First-principles data

When WMo3Te4Se4 [P3m1] is calculated with r²SCAN and r²SCAN+rVV10, the static dielectric constant is 15.
When n-type conduction in tungstenite (WS2) [P63/mmc] is calculated with r²SCAN + SOC (remark: The undoped crystal's own electrons and holes change the coefficient by 10 μV/K or more up to 10¹⁸ per cm³ at 900 K, and the second set's often at heavier doping and lower temperature too. Those values hang on the gap, and on giving electrons and holes the same relaxation time. r2SCAN usually makes a gap too narrow. HSE06 gives these bands a gap of 1.51 eV), the highest power factor over relaxation time (300 K) is 24 ×10¹⁰ W/(m K² s), the highest power factor over relaxation time (600 K) is 66 ×10¹⁰ W/(m K² s) and the highest power factor over relaxation time (900 K) is 100 ×10¹⁰ W/(m K² s).